Relaxed structures from a DFT study of interstitial H near the interface of amorphous La2O3 on amorphous SiO2

They can include metastable forms and reference structures, such as a clean host or a free molecule. Learned potentials proposed many of the starting structures, and made any amorphous part.

A periodic cell (HLa36O124Si35, charge +1), relaxed in r2SCAN:
196
Lattice="11 0 0 0 11 0 0 0 26.0342" pbc="T T T"
O 4.523 5.798 0.015
La 4.907 10.463 0.018
Si 1.358 3.891 0.073
O 5.721 8.106 0.275
O 0.918 8.206 0.313
La 1.336 0.846 0.449
O 7.406 10.842 0.557
O 9.96 0.461 0.809
La 8.718 2.981 0.783
O 2.736 3.353 0.822
O 0.118 3.295 0.934
La 10.325 6.448 0.885
O 3.021 10.401 1.061
La 2.798 7.106 1.36
O 6.044 3.314 1.542
O 8.783 4.988 2.186
O 5.384 10.614 2.416
La 7.253 9.036 2.461
O 0.908 6.13 2.579
O 9.53 8.351 2.594
La 6.45 5.38 2.751
O 1.273 0.863 2.905
O 8.544 2.035 2.89
O 4.106 5.816 2.926
La 10.056 0.036 3.271
La 2.713 3.946 3.268
La 6.27 1.632 3.38
O 2.661 8.323 3.402
La 3.16 10.609 3.435
O 6.401 7.531 4.021
O 3.891 2.228 4.151
La 9.634 3.957 4.203
La 0.21 7.602 4.226
O 7.925 10.25 4.403
O 6.88 4.067 4.51
O 1.001 3.765 4.827
O 10.193 1.701 5.004
La 4.01 7.213 4.969
O 0.263 9.862 4.988
La 1.361 1.577 5.617
O 3.589 5.003 5.611
O 9.935 5.845 5.633
O 6.245 1.436 5.718
O 3.037 10.634 5.937
La 7.471 8.469 6.043
La 5.303 3.524 6.19
O 1.798 7.406 6.162
La 8.427 1.026 6.296
La 1.474 5.135 6.784
O 5.312 8.173 6.84
La 1.292 9.512 7.092
O 8.725 3.067 7.549
O 7.376 10.331 7.541
O 1.559 2.733 7.643
La 4.876 10.58 7.562
O 10.526 0.262 7.835
La 8.823 5.589 7.81
O 8.877 7.928 7.926
O 6.291 4.964 8.039
O 5.041 1.995 8.278
O 10.95 5.176 8.626
O 2.821 10.129 8.687
O 2.959 5.269 8.864
La 4.878 6.74 9.02
La 10.573 2.641 9.053
La 9.089 9.982 9.107
La 7.018 2.95 9.261
La 3.171 2.802 9.382
H 10.443 7.761 9.584
O 5.243 9.107 9.784
O 8.791 1.338 10.069
O 8.557 4.53 10.127
O 10.969 8.233 10.253
La 1.281 5.833 10.488
O 1.145 3.479 10.699
La 3.102 9.833 10.864
O 2.759 1.16 11.038
O 6.154 6.525 11.1
O 3.223 7.246 11.076
O 4.136 3.805 11.542
O 8.583 9.783 11.452
O 6.537 2.476 11.584
La 6.457 8.775 11.672
La 8.046 5.285 12.133
La 8.471 1.123 12.28
Si 5.37 3.2 12.428
O 5.08 10.602 12.351
La 1.993 2.515 12.62
O 10.61 6.217 12.657
La 10.236 8.696 12.712
La 4.255 6.1 12.779
O 10.969 1.372 12.968
O 1.54 9.597 12.965
O 1.913 5.039 13.105
O 5.976 4.466 13.224
O 8.838 3.313 13.272
O 4.642 2.086 13.413
O 8.197 7.605 13.39
Si 4.828 0.476 13.663
Si 0.559 5.58 13.812
O 5.689 7.715 13.87
O 9.528 10.588 14.061
O 3.384 0.098 14.304
Si 10.62 0.714 14.422
Si 2.087 10.114 14.389
O 6.145 0.331 14.631
Si 7.121 7.728 14.618
Si 9.482 3.433 14.739
O 10.797 4.413 14.661
O 0.959 6.783 14.885
O 0.95 0.048 15.119
O 9.982 1.973 15.285
O 2.559 8.823 15.261
O 3.537 6.283 15.391
O 7.337 9.11 15.449
O 8.329 4.058 15.715
O 7.413 6.531 15.674
Si 2.251 7.309 15.706
Si 6.712 10.51 15.925
O 5.667 4.698 16.196
Si 7.262 5.091 16.373
Si 4.255 5.363 16.592
O 7.825 0.38 16.715
O 5.444 10.267 16.9
O 3.125 4.26 16.956
O 2.105 7.317 17.317
O 0.968 2.87 17.735
O 4.489 6.385 17.826
O 7.619 5.154 17.964
Si 8.287 1.143 18.06
O 9.896 1.322 18.138
O 7.57 2.588 18.195
Si 2.384 3.504 18.183
Si 3.345 7.408 18.379
Si 5.189 9.873 18.442
O 3.924 8.89 18.502
O 3.401 2.341 18.642
Si 10.759 2.539 18.773
O 9.767 3.819 18.937
Si 8.146 3.938 18.9
O 6.536 9.157 19.035
O 4.835 0.205 19.291
O 7.852 0.353 19.391
O 1.973 4.518 19.387
Si 3.762 1.283 19.809
O 2.865 6.925 19.816
Si 7.604 9.902 20.013
O 0.385 2.165 20.227
O 9.051 9.198 20.235
O 2.429 0.507 20.296
O 7.606 4.076 20.418
Si 2.52 5.521 20.527
O 4.396 2.156 21.024
Si 1.1 0.993 21.1
O 3.865 4.821 21.081
O 0.347 8.206 21.191
O 0.029 10.8 21.196
Si 10.258 9.394 21.324
O 6.821 10.082 21.408
O 1.5 5.924 21.73
Si 4.393 3.529 21.874
Si 7.445 3.829 21.999
Si 1.349 7.478 22.238
O 2.879 8.081 22.24
O 5.87 3.85 22.407
O 1.63 1.538 22.532
O 8.023 2.381 22.482
O 8.132 5.023 22.827
O 9.543 9.358 22.763
Si 6.309 10.081 22.904
O 4.754 9.69 23.128
O 3.478 3.345 23.203
Si 3.877 8.355 23.461
O 6.39 0.554 23.568
O 0.823 7.762 23.739
Si 2.447 2.186 23.775
O 4.923 7.187 23.83
O 7.17 9.032 23.782
Si 7.571 1.653 23.871
Si 8.752 8.694 23.975
O 8.979 7.118 24.106
Si 8.298 5.652 24.306
O 8.819 0.849 24.542
O 1.344 2.964 24.7
O 0.967 10.343 24.718
O 3.374 1.326 24.787
O 3.034 8.649 24.831
O 7.002 2.695 24.937
Si 1.327 8.824 24.925
O 6.85 5.91 25.041
O 9.215 4.854 25.319
Si 5.526 6.831 25.323
O 9.202 9.32 25.394
La 4.87 3.529 25.66
O 1.365 5.469 25.925
Si 8.844 10.848 25.866

A periodic cell (HLa36O124Si35, charge -1), relaxed in r2SCAN:
196
Lattice="11 0 0 0 11 0 0 0 26.0342" pbc="T T T"
Si 1.356 3.885 0.075
La 4.863 10.441 0.064
O 5.713 8.088 0.248
O 0.918 8.192 0.341
La 1.309 0.85 0.479
O 7.375 10.844 0.545
O 9.942 0.429 0.803
La 8.707 2.988 0.806
O 2.724 3.326 0.824
O 0.111 3.271 0.907
La 10.309 6.439 0.973
O 2.981 10.414 1.079
La 2.789 7.034 1.413
O 6.101 3.265 1.51
O 8.774 4.963 2.222
La 7.226 8.978 2.422
O 5.356 10.539 2.406
O 0.887 6.115 2.631
O 9.499 8.283 2.6
O 8.572 2.014 2.849
La 6.435 5.319 2.778
O 1.256 0.881 2.895
O 4.077 5.712 2.909
La 10.033 0.008 3.291
La 2.679 3.802 3.332
La 6.316 1.527 3.4
O 2.712 8.287 3.404
La 3.11 10.605 3.498
O 4.02 2.152 4.033
O 6.385 7.483 3.967
La 9.577 3.888 4.319
La 0.168 7.561 4.313
O 7.865 10.261 4.325
O 6.915 4.027 4.515
O 0.976 3.592 4.883
O 10.076 1.604 5.026
La 3.996 7.151 4.977
O 0.308 9.845 4.956
O 3.581 4.894 5.571
O 6.285 1.419 5.719
O 10.05 5.753 5.661
La 1.206 1.404 5.818
La 7.463 8.521 5.988
O 2.98 10.638 5.953
O 1.816 7.332 6.142
La 5.334 3.489 6.193
La 8.415 1.013 6.446
La 1.47 5.046 6.765
O 5.273 8.152 6.8
La 1.139 9.352 7.194
O 9.309 8.159 7.373
O 8.741 3.139 7.467
O 7.324 10.246 7.596
La 4.796 10.494 7.601
O 10.586 0.277 7.729
O 1.533 2.715 7.708
La 8.932 5.789 7.921
O 6.307 4.996 8.03
O 5.021 2 8.24
O 10.977 5.164 8.604
O 2.744 10.031 8.649
O 2.948 5.24 8.854
La 4.85 6.711 9.023
La 10.533 2.715 9.093
La 9.124 9.878 9.097
La 7.024 2.995 9.204
La 3.172 2.791 9.397
O 5.141 9.062 9.758
O 8.766 1.333 9.927
O 8.661 4.389 10.104
H 10.606 8.016 10.114
O 0.308 8.742 10.204
La 1.251 5.836 10.509
O 1.145 3.508 10.731
La 2.938 9.741 10.854
O 2.718 1.128 11.018
O 6.029 6.468 11.12
O 3.152 7.201 11.091
O 6.512 2.446 11.515
O 4.128 3.786 11.541
O 8.537 9.968 11.46
La 6.485 8.758 11.572
La 8.121 5.417 11.997
La 8.498 1.199 12.186
Si 5.388 3.19 12.4
O 5.002 10.517 12.351
La 2.023 2.499 12.621
La 10.183 8.738 12.623
O 10.69 6.255 12.692
La 4.281 6.083 12.774
O 10.977 1.399 12.954
O 1.528 9.588 13.022
O 8.876 3.419 13.224
O 6.002 4.441 13.202
O 1.946 5.005 13.192
O 4.659 2.055 13.371
O 8.201 7.634 13.407
Si 4.799 0.44 13.629
Si 0.597 5.599 13.86
O 5.687 7.739 13.858
O 9.487 10.64 14.048
O 3.354 0.139 14.326
Si 10.589 0.747 14.4
Si 2.058 10.148 14.424
O 6.109 0.309 14.618
Si 7.112 7.748 14.605
Si 9.475 3.489 14.705
O 10.786 4.473 14.724
O 0.997 6.792 14.946
O 0.914 0.095 15.132
O 9.957 2.021 15.254
O 2.541 8.888 15.35
O 3.575 6.352 15.438
O 7.329 9.108 15.481
O 8.308 4.065 15.707
O 7.387 6.553 15.682
Si 2.27 7.356 15.746
Si 6.694 10.513 15.905
O 5.661 4.706 16.218
Si 7.258 5.107 16.357
Si 4.263 5.397 16.612
O 7.797 0.397 16.704
O 5.433 10.273 16.903
O 3.12 4.3 16.967
O 2.122 7.334 17.364
O 0.983 2.874 17.736
O 4.504 6.385 17.879
Si 8.285 1.156 18.034
O 7.626 5.168 17.956
O 9.896 1.333 18.11
O 7.57 2.6 18.188
Si 2.387 3.53 18.184
Si 3.36 7.415 18.417
Si 5.196 9.887 18.442
O 3.941 8.896 18.549
O 3.416 2.377 18.649
Si 10.761 2.543 18.754
O 9.775 3.827 18.917
Si 8.153 3.95 18.882
O 6.546 9.178 19.041
O 4.843 0.227 19.283
O 7.872 0.371 19.378
O 1.96 4.534 19.395
Si 3.772 1.304 19.802
O 2.87 6.932 19.853
Si 7.608 9.931 20.015
O 0.372 2.162 20.216
O 9.046 9.214 20.249
O 2.434 0.528 20.277
O 7.63 4.078 20.408
Si 2.51 5.526 20.545
O 4.409 2.158 21.026
Si 1.105 1.002 21.091
O 3.851 4.814 21.091
O 0.317 8.194 21.217
O 0.051 10.794 21.185
Si 10.253 9.406 21.34
O 6.815 10.131 21.402
O 1.486 5.922 21.746
Si 4.403 3.529 21.881
Si 7.463 3.814 21.988
O 2.847 8.093 22.246
Si 1.327 7.474 22.266
O 5.886 3.868 22.378
O 1.636 1.55 22.519
O 8.013 2.349 22.453
O 8.173 4.982 22.825
O 9.538 9.407 22.776
Si 6.286 10.098 22.896
O 4.733 9.691 23.088
O 3.499 3.331 23.209
Si 3.857 8.368 23.46
O 6.361 0.565 23.568
O 7.152 9.037 23.75
Si 2.449 2.185 23.78
O 4.896 7.189 23.809
O 0.812 7.749 23.767
Si 7.561 1.648 23.862
O 8.963 7.125 24.01
Si 8.731 8.7 23.96
Si 8.309 5.66 24.291
O 8.797 0.823 24.527
O 1.349 2.984 24.68
O 0.941 10.328 24.728
O 3.359 1.309 24.784
O 3.027 8.663 24.833
O 7.012 2.72 24.9
O 6.846 5.924 24.984
Si 1.317 8.816 24.958
O 9.216 4.903 25.337
Si 5.512 6.816 25.297
O 9.155 9.298 25.396
La 4.871 3.491 25.706
Si 8.816 10.837 25.866
O 1.363 5.463 25.951
O 4.524 5.77 26.017

A periodic cell (HLa36O124Si35, net moment 1 μB), relaxed in r2SCAN:
196
Lattice="11 0 0 0 11 0 0 0 26.0342" pbc="T T T"
O 4.554 5.765 0.021
Si 1.347 3.884 0.057
La 4.848 10.446 0.064
O 5.714 8.096 0.26
O 0.909 8.182 0.347
La 1.302 0.861 0.47
O 7.372 10.844 0.559
O 9.937 0.435 0.807
La 8.695 2.978 0.776
O 2.714 3.333 0.816
O 0.099 3.285 0.897
La 10.299 6.42 0.912
O 2.967 10.43 1.101
La 2.782 7.012 1.391
O 6.072 3.242 1.512
O 8.755 4.956 2.192
La 7.213 8.968 2.403
O 5.338 10.536 2.422
O 0.874 6.088 2.597
O 9.48 8.267 2.575
La 6.415 5.308 2.747
O 8.565 2.021 2.847
O 1.265 0.924 2.913
O 4.055 5.686 2.922
La 10.023 0.016 3.275
La 2.662 3.776 3.311
La 6.309 1.515 3.389
O 2.707 8.271 3.389
La 3.08 10.591 3.492
O 6.352 7.479 3.964
O 3.998 2.144 4.09
La 0.146 7.538 4.232
La 9.56 3.876 4.259
O 7.872 10.26 4.316
O 6.891 4.039 4.512
O 0.95 3.603 4.869
O 0.355 9.834 4.87
O 10.075 1.597 5.033
La 3.976 7.107 4.954
O 3.533 4.873 5.59
O 10.016 5.729 5.65
O 6.295 1.419 5.718
La 1.202 1.453 5.794
La 7.391 8.527 5.97
O 1.779 7.306 6.078
O 2.962 10.642 6.06
La 5.292 3.455 6.163
La 8.411 1.001 6.451
La 1.403 5.063 6.746
O 5.223 8.153 6.832
La 1.208 9.36 7.067
O 8.734 3.128 7.497
O 9.1 8.041 7.457
O 7.29 10.257 7.597
O 10.542 0.137 7.728
O 1.476 2.725 7.731
La 4.793 10.473 7.68
La 8.842 5.692 7.836
O 6.251 4.96 8.049
O 4.978 1.956 8.261
O 10.927 5.212 8.621
O 2.66 9.745 8.802
O 2.912 5.317 8.857
La 4.824 6.746 9.027
La 9.129 9.801 9.071
La 10.508 2.765 9.164
La 6.989 2.955 9.207
La 3.164 2.893 9.38
H 0.97 9.01 9.838
O 5.229 9.127 9.786
O 8.751 1.324 9.96
O 8.628 4.407 10.095
O 0.214 8.572 10.263
La 1.234 5.947 10.465
O 1.157 3.572 10.727
O 2.776 1.183 10.988
La 3.166 9.844 10.977
O 6.044 6.477 11.111
O 3.182 7.265 11.109
O 6.539 2.525 11.534
O 8.618 9.892 11.453
O 4.133 3.824 11.56
La 6.558 8.727 11.606
La 8.069 5.35 12.03
La 8.467 1.151 12.197
O 5.248 10.651 12.33
Si 5.394 3.236 12.419
La 2.025 2.55 12.603
O 10.693 6.269 12.635
La 10.253 8.741 12.656
La 4.263 6.116 12.787
O 10.971 1.433 12.897
O 1.582 9.61 12.994
O 8.85 3.377 13.22
O 6.003 4.492 13.222
O 1.947 5.031 13.182
O 4.688 2.103 13.402
O 8.23 7.616 13.4
Si 4.919 0.497 13.641
Si 0.587 5.621 13.826
O 5.715 7.761 13.842
O 9.587 10.623 14.049
O 3.478 0.061 14.254
Si 10.648 0.784 14.361
Si 2.123 10.168 14.396
Si 7.139 7.752 14.603
O 6.2 0.387 14.658
Si 9.468 3.488 14.693
O 10.758 4.5 14.673
O 0.979 6.828 14.904
O 1.027 0.2 15.055
O 9.994 2.031 15.232
O 2.523 8.905 15.348
O 3.556 6.367 15.421
O 7.363 9.128 15.445
O 8.3 4.069 15.687
O 7.394 6.561 15.681
Si 2.25 7.37 15.737
Si 6.74 10.522 15.926
O 5.652 4.725 16.197
Si 7.252 5.11 16.351
Si 4.251 5.408 16.598
O 7.849 0.362 16.753
O 3.111 4.307 16.944
O 5.452 10.27 16.88
O 2.105 7.34 17.352
O 0.976 2.892 17.738
O 7.619 5.161 17.946
O 4.49 6.396 17.861
Si 8.305 1.15 18.078
O 9.913 1.335 18.147
O 7.581 2.594 18.186
Si 2.385 3.545 18.175
Si 3.35 7.428 18.405
Si 5.197 9.896 18.424
O 3.937 8.909 18.518
O 3.414 2.39 18.635
Si 10.768 2.561 18.773
O 9.772 3.838 18.929
Si 8.149 3.95 18.882
O 6.551 9.193 19.02
O 4.84 0.239 19.256
O 7.874 0.385 19.427
O 1.968 4.557 19.38
Si 3.768 1.312 19.784
O 2.875 6.952 19.849
Si 7.599 9.926 20.024
O 0.39 2.189 20.232
O 2.432 0.532 20.259
O 9.038 9.209 20.256
O 7.611 4.079 20.401
Si 2.513 5.542 20.539
O 4.402 2.164 21.012
Si 1.109 1.003 21.084
O 3.847 4.822 21.093
O 0.322 8.209 21.22
O 0.041 10.806 21.17
Si 10.251 9.414 21.337
O 6.783 10.088 21.402
O 1.487 5.934 21.74
Si 4.395 3.531 21.873
Si 7.451 3.821 21.982
Si 1.327 7.482 22.267
O 2.85 8.097 22.262
O 5.876 3.863 22.382
O 1.645 1.523 22.521
O 8.015 2.365 22.457
O 8.153 5.006 22.807
O 9.541 9.413 22.779
Si 6.285 10.082 22.905
O 4.733 9.687 23.138
O 3.494 3.323 23.205
Si 3.853 8.359 23.482
O 6.372 0.557 23.559
Si 2.45 2.172 23.774
O 4.887 7.175 23.832
O 0.809 7.753 23.77
O 7.157 9.023 23.757
Si 7.559 1.651 23.856
O 8.985 7.125 24.033
Si 8.74 8.7 23.962
Si 8.309 5.662 24.277
O 8.794 0.838 24.54
O 1.343 2.966 24.675
O 0.943 10.327 24.746
O 3.361 1.308 24.792
O 6.997 2.715 24.899
O 3.021 8.652 24.857
O 6.861 5.936 24.996
Si 1.311 8.812 24.965
O 9.215 4.875 25.305
Si 5.523 6.818 25.312
O 9.156 9.305 25.399
La 4.861 3.485 25.683
O 1.362 5.461 25.917
Si 8.81 10.84 25.869

A periodic cell (HLa36O124Si35, charge -1), relaxed in r2SCAN:
196
Lattice="11 0 0 0 11 0 0 0 26.0342" pbc="T T T"
Si 1.362 3.885 0.07
La 4.873 10.448 0.06
O 5.707 8.092 0.242
O 0.927 8.185 0.342
La 1.313 0.86 0.48
O 7.386 10.836 0.541
O 9.95 0.423 0.809
La 8.713 2.982 0.815
O 2.727 3.318 0.821
O 0.116 3.282 0.906
La 10.321 6.419 0.979
O 2.987 10.434 1.076
La 2.802 7.02 1.398
O 6.104 3.234 1.514
O 8.774 4.944 2.234
La 7.236 8.957 2.388
O 5.364 10.535 2.402
O 0.916 6.102 2.623
O 9.505 8.255 2.589
La 6.432 5.292 2.766
O 1.278 0.9 2.916
O 8.588 2.003 2.86
O 4.074 5.687 2.903
La 2.676 3.79 3.33
La 10.036 10.997 3.301
La 6.355 1.485 3.442
O 2.724 8.279 3.39
La 3.12 10.59 3.487
O 6.375 7.466 3.939
O 4.049 2.173 4.099
La 0.181 7.541 4.301
O 7.861 10.248 4.281
La 9.537 3.854 4.365
O 6.907 4.006 4.514
O 0.964 3.587 4.878
O 0.321 9.816 4.933
La 3.992 7.124 4.962
O 10.079 1.57 5.054
O 3.559 4.88 5.57
O 10.052 5.744 5.662
La 1.223 1.43 5.791
O 6.338 1.38 5.769
La 7.421 8.514 5.947
O 2.995 10.64 5.943
O 1.82 7.327 6.135
La 5.308 3.449 6.164
La 8.484 0.976 6.558
La 1.445 5.051 6.768
O 5.256 8.158 6.77
La 1.245 9.403 7.162
O 8.791 3.18 7.403
O 9.125 8.021 7.44
O 7.341 10.197 7.617
La 4.852 10.525 7.597
O 10.563 0.098 7.73
O 1.487 2.709 7.711
La 8.882 5.723 7.898
O 6.322 5.013 8.011
O 4.994 2.006 8.223
O 10.983 5.227 8.628
O 2.805 10.115 8.665
O 2.94 5.247 8.837
La 4.82 6.729 9.005
La 10.519 2.764 9.146
La 9.111 9.657 9.127
La 7.004 2.988 9.173
La 3.152 2.798 9.396
O 5.198 9.073 9.727
O 8.724 1.381 9.838
O 8.688 4.365 10.036
H 0.5 8.778 10.118
La 1.272 5.878 10.488
O 1.15 3.548 10.731
O 8.79 7.583 10.662
La 3.032 9.808 10.865
O 2.734 1.17 11.038
O 3.16 7.242 11.038
O 6.01 6.483 11.053
O 8.491 10.104 11.445
O 6.477 2.5 11.46
O 4.098 3.832 11.526
La 6.555 8.752 11.545
La 8.168 5.572 11.873
La 8.479 1.284 12.134
O 5.078 10.565 12.318
Si 5.375 3.246 12.37
La 10.096 8.74 12.53
La 2.026 2.545 12.639
O 10.719 6.298 12.636
La 4.289 6.123 12.755
O 10.958 1.46 12.886
O 1.485 9.593 12.948
O 8.849 3.517 13.171
O 5.983 4.497 13.171
O 1.956 5.05 13.179
O 4.664 2.098 13.343
O 8.238 7.661 13.503
Si 4.805 0.481 13.589
Si 0.598 5.643 13.83
O 5.705 7.767 13.822
O 9.473 10.677 13.979
O 3.326 0.156 14.207
Si 10.565 0.792 14.326
Si 2.025 10.171 14.339
O 6.062 0.357 14.639
Si 9.446 3.552 14.65
Si 7.096 7.783 14.638
O 10.773 4.519 14.681
O 0.988 6.825 14.927
O 0.904 0.147 15.047
O 9.922 2.067 15.176
O 2.525 8.928 15.283
O 3.569 6.391 15.422
O 7.277 9.151 15.502
O 8.296 4.121 15.683
O 7.318 6.604 15.739
Si 2.263 7.403 15.714
Si 6.652 10.559 15.917
O 5.636 4.717 16.218
Si 7.233 5.133 16.359
Si 4.247 5.431 16.6
O 7.774 0.431 16.703
O 5.399 10.325 16.925
O 3.095 4.343 16.961
O 2.118 7.405 17.332
O 0.973 2.904 17.735
O 4.485 6.421 17.866
Si 8.276 1.179 18.029
O 7.602 5.179 17.96
O 9.887 1.366 18.085
O 7.555 2.617 18.194
Si 2.385 3.548 18.176
Si 3.342 7.452 18.403
Si 5.187 9.918 18.461
O 3.419 2.385 18.609
O 3.933 8.925 18.576
Si 10.748 2.57 18.746
O 9.76 3.85 18.918
Si 8.136 3.967 18.885
O 6.543 9.205 19.041
O 4.847 0.252 19.316
O 7.887 0.388 19.378
O 1.978 4.521 19.417
Si 3.765 1.338 19.791
O 2.827 6.951 19.825
Si 7.613 9.949 20.013
O 0.349 2.179 20.21
O 9.048 9.224 20.246
O 2.425 0.565 20.261
O 7.617 4.087 20.414
Si 2.51 5.548 20.543
O 4.385 2.216 21.006
Si 1.096 1.025 21.08
O 3.867 4.877 21.107
O 0.323 8.211 21.215
O 0.052 10.809 21.176
Si 10.257 9.419 21.334
O 6.828 10.149 21.405
O 1.482 5.935 21.744
Si 4.396 3.572 21.881
Si 7.457 3.816 21.994
O 2.854 8.096 22.243
Si 1.329 7.486 22.263
O 5.882 3.877 22.393
O 1.629 1.566 22.51
O 8.004 2.348 22.453
O 8.181 4.978 22.829
O 9.546 9.42 22.773
Si 6.299 10.094 22.898
O 4.746 9.685 23.091
O 3.484 3.359 23.203
Si 3.862 8.366 23.46
O 6.372 0.555 23.586
O 7.164 9.023 23.741
Si 2.447 2.198 23.769
O 4.893 7.18 23.812
O 0.817 7.762 23.764
Si 7.569 1.647 23.866
O 8.99 7.124 23.996
Si 8.747 8.698 23.952
Si 8.325 5.665 24.289
O 8.811 0.828 24.53
O 1.344 2.982 24.679
O 0.945 10.333 24.741
O 3.366 1.323 24.767
O 3.032 8.669 24.832
O 7.022 2.719 24.905
O 6.869 5.947 24.983
Si 1.322 8.82 24.963
O 9.223 4.902 25.34
Si 5.522 6.815 25.294
O 9.165 9.296 25.391
La 4.878 3.473 25.707
O 1.381 5.462 25.94
Si 8.828 10.835 25.863
O 4.553 5.756 26.024

A periodic cell (HLa36O124Si35, charge +1), relaxed in r2SCAN:
196
Lattice="11 0 0 0 11 0 0 0 26.0342" pbc="T T T"
Si 1.356 3.897 0.049
O 4.538 5.799 0.019
La 4.891 10.47 0.028
O 5.719 8.115 0.272
O 0.911 8.208 0.317
La 1.329 0.861 0.448
O 7.401 10.849 0.56
O 9.956 0.465 0.806
La 8.717 2.988 0.773
O 2.732 3.358 0.803
O 0.116 3.304 0.909
La 10.317 6.442 0.865
O 3.005 10.412 1.075
La 2.796 7.093 1.35
O 6.037 3.312 1.53
O 8.782 4.978 2.18
La 7.241 9.034 2.449
O 5.365 10.613 2.42
O 0.911 6.124 2.556
O 9.498 8.305 2.557
La 6.439 5.389 2.723
O 1.278 0.9 2.897
O 8.546 2.047 2.882
O 4.087 5.786 2.919
La 10.049 0.05 3.262
La 2.697 3.914 3.254
La 6.271 1.628 3.368
O 2.678 8.313 3.386
La 3.135 10.601 3.442
O 6.356 7.538 4.005
O 3.878 2.198 4.158
La 9.595 3.933 4.214
La 0.179 7.578 4.183
O 7.929 10.251 4.387
O 6.86 4.117 4.501
O 0.975 3.747 4.803
O 0.319 9.853 4.885
O 10.185 1.672 5.017
La 3.98 7.17 4.956
La 1.368 1.577 5.607
O 3.55 4.964 5.603
O 9.955 5.808 5.649
O 6.313 1.501 5.68
La 7.39 8.482 6.032
O 3.016 10.656 6.035
O 1.759 7.37 6.093
La 5.295 3.514 6.176
La 8.432 0.985 6.33
La 1.416 5.128 6.747
O 5.241 8.153 6.876
La 1.257 9.473 7.026
O 1.536 2.718 7.648
O 8.729 3.049 7.553
O 7.306 10.321 7.567
La 4.821 10.497 7.695
O 10.491 0.136 7.82
La 8.801 5.576 7.815
O 8.751 7.898 7.847
O 6.239 4.92 8.07
O 5.01 1.941 8.281
O 10.928 5.15 8.617
O 2.694 9.741 8.788
O 2.922 5.324 8.859
La 4.846 6.763 9.037
La 10.567 2.648 9.07
La 9.077 9.871 9.109
La 7.007 2.904 9.245
La 3.184 2.89 9.35
O 5.259 9.162 9.819
H 0.848 8.86 9.877
O 8.803 1.307 10.06
O 8.555 4.491 10.124
O 0.125 8.457 10.38
La 1.235 5.886 10.456
O 1.152 3.526 10.689
O 2.76 1.175 10.952
La 3.119 9.84 10.967
O 6.169 6.552 11.101
O 3.229 7.248 11.111
O 4.159 3.812 11.528
O 8.606 9.763 11.477
O 6.547 2.457 11.58
La 6.476 8.782 11.708
La 8.053 5.294 12.115
La 8.501 1.13 12.267
Si 5.39 3.203 12.416
O 5.096 10.611 12.408
La 2.017 2.533 12.577
O 10.642 6.255 12.623
La 4.257 6.096 12.79
La 10.275 8.742 12.769
O 0.001 1.412 12.987
O 1.581 9.655 13.03
O 1.92 5.037 13.119
O 6.001 4.47 13.206
O 8.849 3.326 13.264
O 4.645 2.107 13.409
O 8.216 7.595 13.405
Si 4.854 0.508 13.706
Si 0.568 5.612 13.798
O 5.701 7.711 13.88
O 9.561 10.634 14.085
O 3.421 0.136 14.376
Si 10.646 0.768 14.446
Si 2.113 10.169 14.459
Si 7.136 7.734 14.625
O 6.179 0.392 14.662
Si 9.479 3.472 14.736
O 10.767 4.485 14.662
O 0.972 6.835 14.855
O 0.971 0.113 15.165
O 10 2.027 15.299
O 2.559 8.869 15.332
O 3.533 6.315 15.394
O 7.353 9.137 15.419
O 8.312 4.082 15.702
O 7.413 6.564 15.712
Si 2.249 7.34 15.718
Si 6.736 10.527 15.931
O 5.66 4.722 16.184
Si 7.254 5.11 16.377
Si 4.248 5.383 16.589
O 7.855 0.367 16.739
O 3.12 4.276 16.944
O 5.458 10.268 16.89
O 2.093 7.31 17.329
O 0.969 2.885 17.738
O 4.485 6.393 17.831
O 7.609 5.154 17.968
Si 8.301 1.144 18.079
O 9.909 1.326 18.159
O 7.579 2.588 18.192
Si 2.385 3.522 18.177
Si 3.341 7.417 18.384
Si 5.19 9.881 18.431
O 3.921 8.9 18.488
O 3.407 2.362 18.635
Si 10.766 2.554 18.781
O 9.767 3.829 18.939
Si 8.145 3.94 18.899
O 6.537 9.168 19.03
O 4.834 0.217 19.272
O 7.855 0.364 19.411
O 1.978 4.542 19.378
Si 3.763 1.295 19.794
O 2.874 6.942 19.828
Si 7.599 9.906 20.017
O 0.395 2.186 20.235
O 9.043 9.198 20.238
O 2.429 0.516 20.275
O 7.6 4.074 20.414
Si 2.523 5.534 20.529
O 4.398 2.159 21.015
Si 1.104 0.997 21.091
O 3.863 4.824 21.081
O 0.342 8.213 21.194
O 0.028 10.807 21.175
Si 10.255 9.403 21.321
O 6.804 10.078 21.407
O 1.501 5.934 21.732
Si 4.393 3.53 21.869
Si 7.443 3.831 21.995
Si 1.345 7.486 22.242
O 2.872 8.095 22.246
O 5.869 3.851 22.405
O 1.641 1.52 22.527
O 8.025 2.386 22.479
O 8.129 5.033 22.814
O 9.543 9.379 22.763
Si 6.303 10.084 22.907
O 4.749 9.697 23.142
O 3.48 3.338 23.197
Si 3.87 8.364 23.468
O 6.39 0.559 23.564
O 0.818 7.769 23.743
Si 2.45 2.178 23.768
O 4.913 7.19 23.831
O 7.17 9.033 23.777
Si 7.571 1.658 23.866
Si 8.753 8.703 23.969
O 8.986 7.126 24.089
Si 8.3 5.662 24.291
O 8.815 0.853 24.542
O 1.343 2.96 24.682
O 0.963 10.348 24.722
O 3.375 1.323 24.787
O 3.028 8.653 24.84
O 7.001 2.703 24.929
Si 1.321 8.829 24.931
O 6.857 5.928 25.029
O 9.213 4.858 25.301
Si 5.529 6.839 25.319
O 9.195 9.326 25.392
La 4.869 3.53 25.649
O 1.367 5.474 25.896
Si 8.837 10.853 25.865
